Computed values

DFT (PBEsol) run on HfSnGe2Si2N8 (space group P1) finished: mean interatomic distance between hafnium and its 4 nearest neighbouring atoms = 2.033 Å
DFT (PBE) run on SnGe3Hf2N8 (space group #6) finished: mean interatomic distance between hafnium and its 4 nearest neighbouring atoms = 2.029 Å
DFT (PBEsol) run on GeHf2O6 (space group C2) finished: mean interatomic distance between hafnium and its 4 nearest neighbouring atoms = 1.972 Å
DFT (PBE) run on GeHf5N8 (space group #6) finished: mean interatomic distance between hafnium and its 4 nearest neighbouring atoms = 2.069 Å
DFT (PBEsol) run on HfSi2N4 (space group P21/m) finished: mean interatomic distance between hafnium and its 4 nearest neighbouring atoms = 2.033 Å
r2SCAN meta-GGA run on Cu2In2HfSnO8 (space group #44) finished: mean interatomic distance between hafnium and its 4 nearest neighbouring atoms = 1.971 Å
DFT (PBEsol) run on Hf3ZrO8 (space group I-42m) (remark: doubtful) finished: mean interatomic distance between hafnium and its 4 nearest neighbouring atoms = 2.078 Å
DFT-LDA run on HfGeSi2N4O2 (space group #1) finished: mean interatomic distance between hafnium and its 4 nearest neighbouring atoms = 2.002 Å